r²SCAN+U, with faces that a learned potential relaxed and DFT didn't predicts that LiMg$_{5}$NiScO$_{8}$ [#123] (face: (0 0 1)) has a formation energy of a 5 nm nanoparticle from MLIP-relaxed slabs (no DFT relaxation) of -2.762 eV per atom.

r²SCAN, with faces that a learned potential relaxed and DFT didn't gives La$_{6}$Sn$_{2}$C [#225] (face: (1 0 0)) a formation energy of a 5 nm nanoparticle from MLIP-relaxed slabs (no DFT relaxation) of -0.364 eV per atom.

r²SCAN+rVV10, with faces that a learned potential relaxed and DFT didn't predicts that CsGaTe$_{2}$ [#140] has a formation energy of a 5 nm nanoparticle from MLIP-relaxed slabs (no DFT relaxation) of -0.785 eV per atom.